r²SCAN predicts that a Si vacancy plus 4 H atoms near the interface of Si₄O₅N₂ on an Si(001) substrate (3.4 Å into the Si from interface 1) (remark: one site in one model; a nearby site is lower; a lower state of another sort isn't counted; a broken-symmetry spin state; not checked against measurements) has a binding energy (positive if bound) relative to 4 separate atoms of interstitial H 5.5 Å into the Si (Fermi level at the VBM of Si) of 7.04 eV and a binding energy (positive if bound) relative to 4 separate atoms of interstitial H 5.5 Å into the Si (Fermi level at mid-gap of Si) of 8.56 eV.